HSE06 run on BCCo2Dy [I4mm] finished: theoretical energy band gap = 0.00 eV
r²SCAN run on ordered ScPtPdZn0.5Cd0.5 [P-4m2], SL with (m, n) = (2, 2) finished: density of states N(E) averaged over approximately E_F ± 0.4 eV = 0.415 states/eV per atom
HSE06 run on ordered ZnS0.5Se0.25Te0.25 [I-4] finished: atomic volume = 22.8 A^3/atom
r2SCAN+SOC run on CaIrPtSiGe [Pmm2], 1 + 1 superlattice finished: density of states N(E) averaged over approximately E_F ± 0.4 eV = 0.347 states/eV per atom